Formula; Case; Method; Remark; Result
β-Al1.25In0.5Ga0.25O3/β-AlIn0.25Ga0.75O3 on β-Ga2O3(−201); -; a dielectric-dependent hybrid with spin–orbit coupling; -; "CBM of β-AlIn0.25Ga0.75O3 relative to β-Al1.25In0.5Ga0.25O3 -0.016 eV; calculated band gap E_g of β-Al1.25In0.5Ga0.25O3 5.586 eV; calculated band gap E_g of β-AlIn0.25Ga0.75O3 5.746 eV"
monoclinic Sr2B2O5(101)/orthorhombic Ta3N5(001) heterojunction; -; r2SCAN+rVV10 with HSE06 band edges; -; "VBM of Sr2B2O5 relative to Ta3N5 -2.34 eV; CBM of Sr2B2O5 relative to Ta3N5 1.59 eV"
VPd3 on diamond(110); -; r2SCAN with HSE06 band edges; this method failed its lab check; "electron injection barrier 4.08 eV; hole injection barrier 1.22 eV"
rock-salt InTe(111)/rhombohedral MgPSe3(0001) interface; -; r2SCAN+rVV10; -; "smallest cross-interface atomic separation 3.63 angstrom; interface dipole potential step ΔV 0.08 eV"
F-43m CdTe(110) on P63/mmc LiO(10-12); -; r2SCAN+rVV10; -; "W_sep 0.70 J/m²; smallest cross-interface atomic separation 2.27 angstrom; interface dipole potential step ΔV 0.59 eV"
LaGaO3(100) (orthorhombic perovskite structure)–Bi(0001) interface; -; r2SCAN+rVV10 with HSE06 band edges; -; electron injection barrier 2.13 eV
chalcopyrite CuInTe2(001)/tetragonal InGaSb2(001) [zincblende (100)] heterojunction, fit 3; -; HSE; not checked against measurements; "VBM of CuInTe2 relative to InGaSb2 -0.05 eV; CBM of CuInTe2 relative to InGaSb2 0.67 eV"
amorphous-SiO2/mostly crystalline HfO2 interface with an oxide layer of Pr and Sc in a 75:25 ratio; -; r2SCAN with HSE06's opening; "a learned potential made the glass; 4f levels left out"; calculated slab bandgap 4.914 eV
bilayer with SnSe2 on top of GeH; -; r2SCAN+rVV10; unreliable, as it has next to no gap; "adhesion energy 8.47 meV/Å^2; interlayer distance 2.706 angstrom; potential step due to the interface dipole 0.327 eV"
interface between amorphous SiO2 and 1L-WSe2; -; r2SCAN with hybrid band edges; "a learned potential made the glass; this method failed its lab check"; "conduction-edge offset (SiO2 relative to WSe2) 2.394 eV; valence-edge offset (hole barrier) 5.673 eV"
tetragonal Bi2O2Se(103)/tetragonal Cs2HgO2(101) interface; -; r2SCAN+rVV10; -; "W_sep 0.62 J/m²; smallest cross-interface atomic separation 2.20 angstrom; interface dipole potential step ΔV 3.16 eV"
AlAs/Al0.25Ga0.75As on GaAs(001); -; HSE06 with spin–orbit coupling; -; "CBM of Al0.25Ga0.75As relative to AlAs 0.093 eV; VBM of AlAs relative to Al0.25Ga0.75As -0.441 eV; calculated band gap E_g of AlAs 1.971 eV; calculated band gap E_g of Al0.25Ga0.75As 1.623 eV"
Ni2Si on F-terminated diamond(001); -; r²SCAN; -; interfacial energy γ -2.23 J/m²
crystalline TaZrC2 on amorphous HfSiO4 with 7 O/nm² between them; -; r²SCAN; "a learned potential made the glass; this method failed its lab check"; effective work function of the metal on the dielectric 3.918 eV
1L-GaTe supported on ZrSiS; -; r2SCAN+rVV10 with HSE06 band edges; this method failed a lab check: a barrier's change between two contacts, against spectra; "electron injection barrier 1.176 eV; hole injection barrier 0.946 eV"
trigonal MgBr2(0001)/cubic SrO(100) heterojunction; -; r2SCAN+rVV10 with HSE06 band edges; -; "VBM of MgBr2 relative to SrO -3.19 eV; CBM of MgBr2 relative to SrO -2.51 eV"
FePt/amorphous ZrO2 interface; -; r²SCAN; a learned potential made the glass; "workfunction of the detached gate metal 4.966 eV; rigid work of separation 2.021 J/m²"
interstitial oxygen segregated at the Er3Si5(11-21)/Si(001) interface; 1.69×10¹⁴ atoms/cm²; r²SCAN; "an idealized interface; this method failed its lab check"; "energy of an interstitial in Si away from the interface, relative to the main interface site 1.87 eV; relative energy of the interface interstitial (main interface site as zero) 0.00 eV; energy of an interstitial in bulk Er3Si5 relative to the main interface site 0.85 eV"
YPt2 on ZnO(000-1); -; r²SCAN; -; interfacial energy γ -1.83 J/m²
tetragonal CuGaS2(103)/tetragonal CuInS2(103) heterojunction; -; HSE; not checked against measurements; "VBM of CuGaS2 relative to CuInS2 -0.07 eV; CBM of CuGaS2 relative to CuInS2 0.92 eV"
rhombohedral YOF(01-12)/cubic Fe(110) interface; -; r2SCAN+rVV10; this method missed its lab check; static ε_zz of the film (z along the normal) 12.0
C(0001) (graphite structure)–Tl(0001) interface; -; r2SCAN+rVV10; this method failed its lab check; "W_sep 0.46 J/m²; adhesion work (no more than twice the surface energy of the metal) 0.46 J/m²; contact angle (CA) 91 degrees"
orthorhombic NiSi(111)/trigonal HfS2(0001) interface; -; r2SCAN+rVV10; this method failed a lab check: work of separation; W_sep 1.07 J/m²
tetragonal YSi2(001)/body-centered tetragonal In(101) interface; -; r2SCAN+rVV10; -; "W_sep 1.27 J/m²; smallest cross-interface atomic separation 2.71 angstrom; interfacial contact potential 0.56 eV"
Pm-3m Fe4N(110) on P-3m1 BaMg2P2(0001); -; r2SCAN+rVV10; -; "smallest cross-interface atomic separation 2.29 angstrom; interface dipole potential step ΔV 1.08 eV"
CaTa/amorphous HfO2 interface; -; r²SCAN; a learned potential made the glass; "workfunction of the detached gate metal 2.887 eV; rigid work of separation 2.639 J/m²"
cubic ZrO2(110) (distorted by relaxation)/rutile IrO2(100) interface; -; r2SCAN+rVV10; "it rests on a soft mode; an idealized interface; this method failed its lab check"; "inverse interface capacitance with both electronic and lattice screening 1.1 m²/F; additional equivalent oxide thickness (EOT) including ionic relaxation 0.4 angstrom"
tetragonal Ba3In2O6(001)/tetragonal AlInP2(100) [zincblende (110)] interface; -; r2SCAN+rVV10; -; "W_sep 0.67 J/m²; smallest cross-interface atomic separation 1.79 angstrom; interface dipole potential step ΔV -1.93 eV"
Mg2Au on AlN(000-1); -; r2SCAN with HSE06 band edges; this method failed its lab check; "electron injection barrier 2.19 eV; hole injection barrier 3.42 eV"
ZrO2(111) (baddeleyite structure)–Cd(0001) interface; -; r2SCAN+rVV10; this method failed a lab check: a work of adhesion's change between two substrates; "W_sep 0.51 J/m²; adhesion work (no more than twice the surface energy of the metal) 0.51 J/m²; contact angle (CA) 84 degrees"
F-43m AlAs(110) on Pmc21 ScAlN2(110) [wurtzite (10-10)]; -; r2SCAN+rVV10 with HSE06 band edges; -; "VBM of AlAs relative to ScAlN2 1.48 eV; CBM of AlAs relative to ScAlN2 -0.75 eV"
Zr5Si3 on Si(111), with La segregation; -; r2SCAN with HSE06 band edges; this method failed its lab check; "electron injection barrier 0.25 eV; hole injection barrier 0.87 eV"